tetragonal Sn2TaV (space group I4mm), at 2 GPa; AM05; electronic density of states near the Fermi level (within about 0.2 eV) 0.825 states/eV per atom; Fermi-surface average of vF 3.228 10⁵ m/s
Pt2Ge2TeS (space group P21), at 5 GPa; r²SCAN+SOC; cell volume per atom 18.4 A^3/atom
rhombohedral GaNZr2 (space group R-3m); GGA-PBEsol; calculated bandgap energy 0.00 eV
hexagonal BaCuSi (space group P63/mmc); GGA-PBEsol; electrical resistivity at 300 K 30.2 μΩ cm
rhombohedral HfS3Zn (space group R-3c); vdW-DF3-opt2; electron effective mass m* 0.40 m0
rhombohedral Cd3S3SeZn (space group R3m); Stillinger-Weber (force field) (remark: without LO-TO splitting); highest phonon wavenumber at q = 0 (without LO–TO splitting) 411 cm⁻¹
tetragonal AuGe2LaMg (space group I-4m2); DFT-LDA; formation energy -0.68 eV per atom
half-Heusler TiCoAs (space group F-43m); PET-OMat-S+D3(BJ) (machine-learned potential); GH 90.84 GPa; E_VRH 232.2 GPa; C11 288.7 GPa; C12 117.0 GPa; C44 94.34 GPa; Poisson's ratio (Hill) 0.278